First-principles data

Q: What does r²SCAN give for ScAgAl (space group P-62m)?
A: The NN Ag–Al separation is 2.66 angstrom and the NN Sc–Ag separation is 2.88 angstrom.

Q: What does r²SCAN give for BaSrPdAg (space group F-43m)?
A: The NN Ba–Ag separation is 3.37 angstrom, the NN Ba–Pd separation is 3.37 angstrom and the NN Sr–Pd separation is 3.37 angstrom.